DFT results

Ir(111), with a quarter layer of O in fcc hollows (2×2), Si atom (in SiH; bonded to H, and to O and 3 Ir of the surface; one of 2 alike) of reacted Si2H6 (split into HOSi (with O from the slab, on Ir), 4 × H (on Ir) and SiH (on Ir and O)), coverage 0.98 per nm² / r²SCAN ΔSCF on r²SCAN+rVV10 geometries (remark: not checked against measurements; other products may be lower) / vacuum-referenced Si 2p3/2 binding-energy shift (work function of the adsorbate-free surface added) vs. gas-phase Si2H6 (Si bonded to 3 H and Si): -0.27 eV / Si 2p3/2 XPS shift, initial-state part (ref. Si bonded to 3 H and 1 Si in Si2H6 gas, Φ of adsorbate-free surface added): 2.52 eV / final-state contribution to the Si 2p3/2 core-level shift relative to Si bonded to 3 H and Si in gas-phase Si2H6 after adding the work function of the adsorbate-free surface: -2.79 eV
α-cristobalite SiO2 (101) with silanol number αOH = 4.9 nm⁻² (single silanols), C atom (in C12H15HfO; bonded to 3 C and Hf; one of 2 alike) of the adsorbed product of the step O-Hf(MeCp)2(OMe)* + H2O + H2O → O-Hf(MeCp)2(OH)* + MeOH + H2O (earlier: Hf(MeCp)2Me(OMe) binds at O-H and loses Me as CH4), adsorbed at a surface density of 0.61 × 10¹⁴ per cm² / r²SCAN+rVV10 (remark: the product may have lower forms) / length of the shortest carbon–carbon bond: 1.41 angstrom / longest C-C bond distance: 1.49 angstrom / d(C–Hf): 2.57 angstrom / vertical distance above the highest heavy atom of the adsorbate-free surface: 2.5 angstrom
gas-phase dissociative ionization e⁻ + 1,2,4,5-C6H2F4 → C6H2F3⁺ (SMILES Fc1[c]cc(F)c(F)c1) + F + 2 e⁻, parent molecule: 1,2,4,5-tetrafluorobenzene / PBE0-D3(BJ)//ωB97X-D3(BJ) / thermochemical threshold at 0 K: 14.37 eV
reaction cod* + O* → cyclo[CCH2CH2CHCHCH2CH2CH]* + OH* on Rh(211), cod: 1,5-cyclooctadiene / optB88-vdW//rev-vdW-DF2 (remark: not checked against measurements) / energy of reaction with all species adsorbed separately: -0.19 eV
reaction 3 Ir(acac)3(g) + 5 SiH3N(CH3)2(g) → Ir3Si5(s) + 9 CH3CHCH2(g) + 9 CH2CO(g) + 1/4 C2H4(g) + 9/2 CO2(g) + 5 HCN(g) + 15 H2(g), acac: acetylacetonate / optB88-vdW//rev-vdW-DF2 (remark: this method missed its lab check, putting depositions too far uphill) / reaction energy (electronic): 20.62 eV / ΔG at 200 °C with each gas at 1 bar: -8.21 eV / ΔG at 300 °C with each gas at 1 bar: -13.37 eV / ΔG at 400 °C with each gas at 1 bar: -18.53 eV
gas-phase reaction Al(iPr-fmd)3 → Al(iPr-fmd)2 + iPr-fmd, iPr-fmd: N,N'-diisopropylformamidinato / a collision-limit estimate on ωB97M-V//PBE0-D3(BJ) (remark: not checked against measurements) / upper-bound log10 k(p→∞) at 200 °C, with k in s⁻¹: -31.4 / upper-bound log10 k(p→∞) at 300 °C, with k in s⁻¹: -22.0 / upper-bound log10 k(p→∞) at 400 °C, with k in s⁻¹: -15.3
amorphous In-Ga-Zn oxide (In:Ga:Zn = 1:3:6), hydroxyl's O at interstitial H (charge +1) / LAK on r²SCAN geometries (remark: such values missed their lab check; a learned potential made the glass; some sites aren't minima in HSE06; some sites include a lasting rearrangement of the glass) / ¹⁷O C_Q magnitude (mean of 15 sites): 5.60 MHz / minimum absolute nuclear quadrupole coupling constant C_Q of oxygen-17 among 15 sites: 3.03 MHz / maximum magnitude of the ¹⁷O quadrupolar coupling constant C_Q over 15 sites: 7.47 MHz / 1σ dispersion in the magnitude of C_Q (e²qQ/h) for ¹⁷O over 15 sites: 1.44 MHz / ¹⁷O C_Q magnitude (mean of the 3 sites with 1 Ga and 1 Zn neighbors): 6.65 MHz / ¹⁷O C_Q magnitude (mean of the 3 sites with 1 In and 2 Zn neighbors): 4.73 MHz
t-ZrO2 (112) slab in vacuum (P42/nmc, 8 cation layers), indexed with a = 3.6 Å, b = 3.6 Å, c = 5.2 Å, coverage of 3 H2O per 37 Å² on each surface / r²SCAN+rVV10 (remark: not checked against measurements; it may have no barrier to the lower form; only metastable) / ⟨d_bond⟩ in cation layer 1 from the surface (both faces averaged): 2.098 angstrom / ⟨d_bond⟩ in cation layer 2 from the surface (both faces averaged): 2.143 angstrom / ⟨d_bond⟩ in cation layer 3 from the surface (both faces averaged): 2.144 angstrom / ⟨d_bond⟩ in cation layer 4 from the surface (both faces averaged): 2.146 angstrom
gaseous BCl(OH)2 / PBE0-D3(BJ) / R(B-Cl), central atom-ligand: 1.788 angstrom / R(B-O), central atom-ligand: 1.349 angstrom / IAO atomic charge at the B centre: 0.56 e / QTAIM charge on the central B: 2.30 e
gallium(III) arsenide [F-43m], full 60° dislocation, Burgers vector 1/2⟨110⟩, line along ⟨110⟩, glide plane (111), core structure: glide set, with a 5/7 ring and a single period, dipole array with cores 20 Å apart / r²SCAN (remark: not checked against measurements) / d_min(Ga-As) at the Ga core: 2.38 angstrom / largest Ga–As bond distance at the Ga core: 2.65 angstrom / Ga-Ga bond length at the Ga core: 2.42 angstrom
TS2 for cleavage of the Ga–P bond of the GaP model cluster Ga(OH)2(H2O)-PH2 by HBr in water, 3 further explicit waters, etchant at 1 mol/L, its parts already together, a path on which the metal first binds the new group; at this point: 3 H transfers / ωB97M-V/SMD//B3LYP-D4 / Ga(central)–P(leaving) Wiberg index: 0.76 / partial charge on the central Ga from IAO population analysis: 0.96 e / intrinsic atomic orbital (IAO) charge of the departing phosphorus: 0.03 e
amorphous In-Ga-Zn oxide (In:Ga:Zn = 2:1:1), O atom (bonded to 2 In, 1 Ga and 1 Zn; 2.93 Å from the defect) at an O vacancy holding two H (charge +2; as one H on metal and a hydroxyl; the missing O was bonded to 4 In; nearest metals In at 2.0 Å, In at 2.3 Å, In at 2.4 Å, In at 2.7 Å and In at 3.6 Å) / r²SCAN (remark: not checked against measurements; a learned potential made the glass; without the cell's charged background, about 0.2 eV higher per unit of positive charge; with the core hole its sign may differ) / initial-state O 1s binding energy relative to the average for oxygen in the defect-free film: 0.36 eV / initial-state O 1s core-level binding energy shift relative to the same atom in the defect-free structure: 0.13 eV